Calculated properties

Q: What does r2SCAN+rVV10 give for C12H14O16Zn3 in No. 2?
A: The shear modulus is 13.0 GPa, the Young modulus is 32.3 GPa, the ν is 0.24, the mass density is 2.45 g/cm3, the bulk modulus of elasticity is 14.8 GPa and the universal elastic anisotropy index is 7.7.

Task: estimate the r2SCAN result for ScRh2Sn2 in No. 59.
Answer: shear modulus 57.2 GPa, Young modulus 150 GPa, ν 0.31, mass density 8.48 g/cm3, bulk modulus of elasticity 131 GPa and universal elastic anisotropy index 0.12

Task: estimate the r2SCAN result for KNa2P3O6N3H3·2H2O in No. 2.
Answer: shear modulus 17.0 GPa, Young modulus 43.6 GPa, ν 0.28, mass density 2.33 g/cm3, bulk modulus of elasticity 31.8 GPa and universal elastic anisotropy index 0.72

Task: estimate the r2SCAN+rVV10 result for GeF2 in Pnma.
Answer: shear modulus 14.2 GPa, Young modulus 34.5 GPa, ν 0.21, mass density 3.97 g/cm3, bulk modulus of elasticity 18.9 GPa and universal elastic anisotropy index 0.49
Experimentally, GeF2 (orthorhombic, P212121) has a density of 3.64 g/cm³ (298 K).